First-principles data

* V_O + F near the interface of a-HfO2 on a-In3GaZn2O8, in the amorphous In3GaZn2O8, 6.4 Å away from interface 1: r²SCAN (remark: one site in one model; a lower structure may be missing; not checked against measurements) fluorine binding energy with respect to interstitial F 5.4 Å into amorphous In3GaZn2O8 (positive = bound), Fermi level at the valence-band maximum of amorphous In3GaZn2O8 1.59 eV